Computed values

bare Mo(110), reaction MoO2Cl2 → MoO2Cl* + Cl* at a full inhibitor layer of pyrrole (bound by pyrrole → C4H4N* + ½ H2; 4.6 per nm²), less one molecule per cell,, 1.54 nm² cell, gas at 10 Pa; transition-state theory on r2SCAN+rVV10 (remark: not checked against measurements; from a constrained structure, not a true saddle; the inhibitors move aside, over an unknown barrier; the product can fall back, so it assumes a further step that takes 1 s; with estimated vibrations); log10 of the site-normalised net rate (s⁻¹) at 250 °C, parallel reactions not considered: -19.8; log10 of the site-normalised net rate (s⁻¹) at 400 °C, parallel reactions not considered: -15.4; log10 of the site-normalised net rate (s⁻¹) at 550 °C, parallel reactions not considered: -12.6
clean TiN(100), reaction MoO2Cl2 → MoO2Cl* + Cl* at a full inhibitor layer of diethyl sulfide (bound by Et2S → C2H5S* + C2H5*; 2.2 per nm²), less one molecule per cell,, cell footprint 1.78 nm², gas pressure set to 10 Pa; transition-state theory on optB88-vdW//r2SCAN+rVV10 (remark: not checked against measurements; from a constrained structure, not a true saddle; the product can fall back, so it assumes a further step that takes 1 s; with estimated vibrations); log10 of the site-normalised net rate (s⁻¹) at 250 °C, parallel reactions not considered: -4.5; log10 of the site-normalised net rate (s⁻¹) at 400 °C, parallel reactions not considered: -3.3; log10 of the site-normalised net rate (s⁻¹) at 550 °C, parallel reactions not considered: -2.5
clean W(110), reaction AlMe3 → C3H8Al* + H* (by C-H scission; AlMe3 = trimethylaluminium), cell footprint 1.13 nm², gas pressure set to 10 Pa; transition-state theory on r2SCAN+rVV10 (remark: this method missed its lab check on sticking probabilities; a lower path may exist; with estimated vibrations); log10 of the site-normalised net rate (s⁻¹) at 150 °C, parallel reactions not considered: 4.5; log10 of the site-normalised net rate (s⁻¹) at 250 °C, parallel reactions not considered: 4.4; log10 of the site-normalised net rate (s⁻¹) at 350 °C, parallel reactions not considered: 4.4; log10 of the site-normalised net rate (s⁻¹) at 450 °C, parallel reactions not considered: 4.4
amorphous SiO₂ surface with an OH density of 4.1 nm⁻², reaction O-H* + Ru(tmm)(CO)3 → O-Ru(CO)3(tmm·H)* (Ru(tmm)(CO)3 = tricarbonyl(trimethylenemethane)ruthenium) at a full inhibitor layer of (dimethylamino)trimethylsilane (bound by SiMe3(NMe2) + H* → SiC3H9* + C2H7N; 2.8 per nm²), cell footprint 1.45 nm², gas pressure set to 10 Pa; transition-state theory on rev-vdW-DF2//r2SCAN+rVV10 (remark: not checked against measurements; an unconfirmed saddle; one patch of a glass that a learned potential made; the product can fall back, so it assumes a further step that takes 1 s; the slab has a lower form; with estimated vibrations); log10 of the site-normalised net rate (s⁻¹) at 150 °C, parallel reactions not considered: -37.6; log10 of the site-normalised net rate (s⁻¹) at 250 °C, parallel reactions not considered: -33.2; log10 of the site-normalised net rate (s⁻¹) at 350 °C, parallel reactions not considered: -30.2
amorphous Al₂O₃ surface with an OH density of 7.2 nm⁻², reaction O-H* + Mo(NtBu)2(NMe2)2 → O-Mo(NtBu)2(NMe2)* + HNMe2 (Mo(NtBu)2(NMe2)2 = bis(tert-butylimido)bis(dimethylamido)molybdenum) at a full inhibitor layer of bis(dimethylamino)dimethylsilane (bound by SiMe2(NMe2)2 + H* → SiC4H12N* + C2H7N; 1.8 per nm²), cell footprint 1.11 nm², gas pressure set to 10 Pa; transition-state theory on r2SCAN+rVV10 (remark: not checked against measurements; an unconfirmed saddle; crowded by its periodic images; one patch of a glass that a learned potential made; the separated products may be too high; the slab has a lower form; with estimated vibrations); log10 of the site-normalised net rate (s⁻¹) at 150 °C, parallel reactions not considered: -12.7; log10 of the site-normalised net rate (s⁻¹) at 250 °C, parallel reactions not considered: -11.5; log10 of the site-normalised net rate (s⁻¹) at 350 °C, parallel reactions not considered: -10.7
amorphous HfO₂ surface with an OH density of 6.7 nm⁻², reaction InMe3 → InMe2* + Me* (InMe3 = trimethylindium), cell footprint 1.19 nm², gas pressure set to 10 Pa; transition-state theory on rev-vdW-DF2//r2SCAN+rVV10 (remark: this method missed its lab check on sticking probabilities; one patch of a glass that a learned potential made; the product can fall back, so it assumes a further step that takes 1 s; the saddle may be that of another motion; with estimated vibrations); log10 of the site-normalised net rate (s⁻¹) at 150 °C, parallel reactions not considered: -6.8; log10 of the site-normalised net rate (s⁻¹) at 250 °C, parallel reactions not considered: -8.3; log10 of the site-normalised net rate (s⁻¹) at 350 °C, parallel reactions not considered: -9.4; log10 of the site-normalised net rate (s⁻¹) at 450 °C, parallel reactions not considered: -10.1
amorphous TiO2 with 4.1 OH per nm², reaction O-H* + Ru(tmm)(CO)3 → O-Ru(CO)3(tmm·H)* (Ru(tmm)(CO)3 = tricarbonyl(trimethylenemethane)ruthenium) at a full inhibitor layer of bis(dimethylamino)dimethylsilane (bound by SiMe2(NMe2)2 + H* → SiC4H12N* + C2H7N; 2.0 per nm²), 1.46 nm² cell, gas at 10 Pa; transition-state theory on r2SCAN+rVV10 (remark: not checked against measurements; an unconfirmed saddle; one patch of a glass that a learned potential made; the product can fall back, so it assumes a further step that takes 1 s; with estimated vibrations); log10 of the site-normalised net rate (s⁻¹) at 150 °C, parallel reactions not considered: -11.9; log10 of the site-normalised net rate (s⁻¹) at 250 °C, parallel reactions not considered: -12.0; log10 of the site-normalised net rate (s⁻¹) at 350 °C, parallel reactions not considered: -12.3
clean Ru(0001), reaction Ru(EtCp)(NC4H4) → Ru(EtCp)* + NC4H4* (Ru(EtCp)(NC4H4) = (ethylcyclopentadienyl)(pyrrolyl)ruthenium) at a full inhibitor layer of butanethiol (bound by BuSH → C4H9S* + ½ H2; 5.7 per nm²), cell footprint 1.57 nm², gas pressure set to 10 Pa; transition-state theory on r2SCAN+rVV10 (remark: not checked against measurements; from a constrained structure, not a true saddle; the final products' energy is unknown; the inhibitors move aside, over an unknown barrier; with estimated vibrations); log10 of the site-normalised net rate (s⁻¹) at 150 °C, parallel reactions not considered: -63.3; log10 of the site-normalised net rate (s⁻¹) at 250 °C, parallel reactions not considered: -51.4; log10 of the site-normalised net rate (s⁻¹) at 350 °C, parallel reactions not considered: -43.3
a-Si₃N₄ with 4.3 NH₂/nm² and 4.3 NH/nm², reaction Mo(CO)6 → MoC6O6(NH2)* (in which the surface's Si-N bond parts, with what it took from the surface in brackets) at a full inhibitor layer of acetic acid (bound by AcOH + NH2* → C2H3O2* + NH3; 4.3 per nm²), less one molecule per cell,, cell footprint 1.16 nm², gas pressure set to 10 Pa; transition-state theory on HSE06-D3(BJ)//r2SCAN+rVV10 (remark: not checked against measurements; its edge-sharing tetrahedra may be unusually reactive; one patch of a glass that a learned potential made; the slab has a lower form; with estimated vibrations); log10 of the site-normalised net rate (s⁻¹) at 150 °C, parallel reactions not considered: -11.8; log10 of the site-normalised net rate (s⁻¹) at 250 °C, parallel reactions not considered: -9.6; log10 of the site-normalised net rate (s⁻¹) at 350 °C, parallel reactions not considered: -8.3
a-WO₃ surface (4.1 OH nm⁻²) representing the native oxide of tungsten, reaction H2 → H* + H*, cell footprint 1.46 nm², gas pressure set to 10 Pa; transition-state theory on ωB97M-V//r2SCAN+rVV10 (remark: r2SCAN+rVV10 missed its lab check on barriers; one patch of a glass that a learned potential made; the product can fall back, so it assumes a further step that takes 1 s; with estimated vibrations); log10 of the site-normalised net rate (s⁻¹) at 150 °C, parallel reactions not considered: -20.5; log10 of the site-normalised net rate (s⁻¹) at 250 °C, parallel reactions not considered: -18.5; log10 of the site-normalised net rate (s⁻¹) at 350 °C, parallel reactions not considered: -17.2; log10 of the site-normalised net rate (s⁻¹) at 450 °C, parallel reactions not considered: -16.2
AlN(0001) with θ(NH₂) = 0.75 and θ(NH₃) = 0.25 per top-layer Al atom, reaction N-H* + MoCp2H2 → N-MoH2(C5H5)* + CpH (MoCp2H2 = bis(cyclopentadienyl)dihydridomolybdenum), cell footprint 1.00 nm², gas pressure set to 10 Pa; transition-state theory on optB88-vdW//r2SCAN+rVV10 (remark: r2SCAN+rVV10 missed its lab check on sticking probabilities; other bonds change too; the polar slab has an unscreened field); log10 of the site-normalised net rate (s⁻¹) at 150 °C, parallel reactions not considered: -27.8; log10 of the site-normalised net rate (s⁻¹) at 250 °C, parallel reactions not considered: -22.6; log10 of the site-normalised net rate (s⁻¹) at 350 °C, parallel reactions not considered: -19.0; log10 of the site-normalised net rate (s⁻¹) at 450 °C, parallel reactions not considered: -16.4
dimerized Si(100)-(2×1) surface saturated with one Cl atom per dimer atom, reaction Ru(dmbd)(CO)3 → Ru(dmbd)(CO)2* + CO (Ru(dmbd)(CO)3 = tricarbonyl(2,3-dimethylbutadiene)ruthenium), cell footprint 1.18 nm², gas pressure set to 10 Pa; transition-state theory on r2SCAN+rVV10 (remark: this method missed its lab check on sticking probabilities; the saddle may be that of another motion); log10 of the site-normalised net rate (s⁻¹) at 150 °C, parallel reactions not considered: -16.2; log10 of the site-normalised net rate (s⁻¹) at 250 °C, parallel reactions not considered: -13.1; log10 of the site-normalised net rate (s⁻¹) at 350 °C, parallel reactions not considered: -10.9; log10 of the site-normalised net rate (s⁻¹) at 450 °C, parallel reactions not considered: -9.3
clean Cu(111), reaction SiH3(NiPr2) → SiH2(NiPr2)* + H* (SiH3(NiPr2) = (diisopropylamino)silane) at a full inhibitor layer of butanethiol (bound by BuSH → C4H9S* + ½ H2; 6.1 per nm²), cell footprint 1.48 nm², gas pressure set to 10 Pa; transition-state theory on r2SCAN+rVV10 (remark: not checked against measurements; a surface atom is drawn up, over an unknown barrier; from a constrained structure, not a true saddle; the final products' energy is unknown; with estimated vibrations); log10 of the site-normalised net rate (s⁻¹) at 150 °C, parallel reactions not considered: -40.4; log10 of the site-normalised net rate (s⁻¹) at 250 °C, parallel reactions not considered: -32.9; log10 of the site-normalised net rate (s⁻¹) at 350 °C, parallel reactions not considered: -27.8
wurtzite CoO(0001) with 5.7 bridging OH per nm² (a model of native cobalt oxide), reaction MoO2Cl2 → MoO2Cl* + Cl*, cell footprint 1.40 nm², gas pressure set to 10 Pa; transition-state theory on optB88-vdW//r2SCAN+rVV10 (remark: r2SCAN+rVV10 missed its lab check on sticking probabilities; includes a rearrangement of the surface; other bonds change too; the product can fall back, so it assumes a further step that takes 1 s; this method nearly closes the oxide's gap); log10 of the site-normalised net rate (s⁻¹) at 150 °C, parallel reactions not considered: 1.5; log10 of the site-normalised net rate (s⁻¹) at 250 °C, parallel reactions not considered: 1.4; log10 of the site-normalised net rate (s⁻¹) at 350 °C, parallel reactions not considered: 1.2; log10 of the site-normalised net rate (s⁻¹) at 450 °C, parallel reactions not considered: 1.1